First-principles data

- Hf3GeO8 (Pmm2): BLYP (remark: doubtful) hole effective mass (harmonic mean over directions) 1.868 mₑ
- zinc-blende AlP (F-43m), +1.6% biaxial strain in the (110) plane: DFT-PBE hole effective mass (harmonic mean over directions) 0.344 mₑ, strain energy Es 5.585 meV per atom, mean biaxial stress (tension positive) 2.692 GPa
- Mg2CdZn3Se6 (P3m1): DFT-PBEsol hole effective mass (harmonic mean over directions) 0.384 mₑ
- RbGeBrI2 (Cm), +1.2% uniaxial strain along [001]: DFT-PBE hole effective mass (harmonic mean over directions) 0.344 mₑ, strain energy Es 0.209 meV per atom, applied uniaxial stress (σ > 0 for tension) 0.123 GPa
- zinc-blende BP (F-43m): revPBE hole effective mass (harmonic mean over directions) 0.285 mₑ
- ordered Mg0.5Cd0.5Te (P3m1), -1.5% biaxial strain in the (0001) plane: PBE+SOC hole effective mass (harmonic mean over directions) 0.249 mₑ
- ordered Sc0.4In0.4Ga0.2N (R3m): revPBE hole effective mass (harmonic mean over directions) 0.459 mₑ
- Ba2SrTeO6 (R-3): WC (remark: doubtful) hole effective mass (harmonic mean over directions) 3.992 mₑ
- Ni2TiO4 (Fd-3m): DFT-PBEsol hole effective mass (harmonic mean over directions) 1.675 mₑ, highest spin moment of any atom 1.497 Bohr magnetons
- In8P7As (Cm), -2% biaxial strain in the (010) plane: DFT-PBE hole effective mass (harmonic mean over directions) 0.118 mₑ, strain energy Es 8.026 meV per atom, mean biaxial stress (tension positive) -2.410 GPa
- NaFeSn2O6 (C2/c), +1.6% biaxial strain in the (001) plane, other dimensions held: DFT (r2SCAN) (remark: not the ground state; doubtful) hole effective mass (harmonic mean over directions) 2.962 mₑ
- In3GaAl2N6 (Cm), +2% biaxial strain in the (100) plane: PBE+D3 hole effective mass (harmonic mean over directions) 0.330 mₑ
- CuGaSSe (Cc): PBE+D4 (remark: doubtful: the gap is so narrow that the bands may be inverted) hole effective mass (harmonic mean over directions) 0.182 mₑ
- Sr3HfSnO7 (I4mm), +0.75% biaxial strain in the (001) plane: revPBE hole effective mass (harmonic mean over directions) 1.380 mₑ
- Pb2TiSnO6 (I4mm): DFT (r2SCAN) hole effective mass (harmonic mean over directions) 0.650 mₑ
- PbFCl (P63/mmc), -0.5% uniaxial strain along [0001]: DFT-PBEsol hole effective mass (harmonic mean over directions) 0.784 mₑ, strain energy Es 0.115 meV per atom, applied uniaxial stress (σ > 0 for tension) -0.164 GPa
- AlB3P4 (P-43m), +3% uniaxial strain along [111]: GFN1-xTB (tight binding) hole effective mass (harmonic mean over directions) 0.155 mₑ, strain energy Es 8.222 meV per atom, applied uniaxial stress (σ > 0 for tension) 6.028 GPa
- CdHgZn2S4 (Cm), -2.4% biaxial strain in the (010) plane: DFT (r2SCAN) hole effective mass (harmonic mean over directions) 0.412 mₑ, strain energy Es 8.593 meV per atom, mean biaxial stress (tension positive) -2.400 GPa
- ordered Mg2Sn0.5Si0.5O4 (C2/m): DFT-PBEsol (remark: doubtful) hole effective mass (harmonic mean over directions) 3.464 mₑ
- Al4AsSb3 (I-42m), -2.4% biaxial strain in the (001) plane: PBE+D3(BJ) hole effective mass (harmonic mean over directions) 0.195 mₑ
- HfAsI (P3m1): GLLB-SC hole effective mass (harmonic mean over directions) 2.651 mₑ
- TiNiSi (F-43m): DFT-PBE hole effective mass (harmonic mean over directions) 1.117 mₑ, isotropic shear modulus μ (Hill approximation) 92.42 GPa, Young's modulus (Voigt–Reuss–Hill average) 231.7 GPa, c11 262.4 GPa, c12 103.5 GPa
- Mg4HfSnO8 (P2/m): LDA+U (remark: doubtful) hole effective mass (harmonic mean over directions) 1.392 mₑ
- GeSiO4 (P63), at 9 GPa: WC hole effective mass (harmonic mean over directions) 1.905 mₑ
- Cu2InGaO4 (P-3m1): WC (remark: doubtful) hole effective mass (harmonic mean over directions) 3.064 mₑ
- K3Cl2Br (P-3m1): DFT-PBEsol hole effective mass (harmonic mean over directions) 1.221 mₑ
- ordered MoSe0.5S1.5, sheet, +0.8% uniaxial strain along a shortest lattice vector: PW91 hole effective mass (harmonic mean over directions) 0.593 mₑ
- Lu2Ge2O5 (P-3m1), at 4 GPa: DFT (r2SCAN) hole effective mass (harmonic mean over directions) 1.478 mₑ
- ordered Sn0.75Si0.25O2 (P2), +2% uniaxial strain along [100]: DFT-PBE (remark: doubtful) hole effective mass (harmonic mean over directions) 2.194 mₑ
- B1 KI, at 1.5 GPa: DFT (LDA) hole effective mass (harmonic mean over directions) 0.758 mₑ
- CuBiBr2I2 (P2/m): vdW-DF-C09 (remark: doubtful) hole effective mass (harmonic mean over directions) 1.006 mₑ
- TiO2-II (Pbcn): optB88-vdW hole effective mass (harmonic mean over directions) 1.121 mₑ; vs experiment: TiO2 (anatase, I41/amd): hole mass 0.8 m_e (298 K)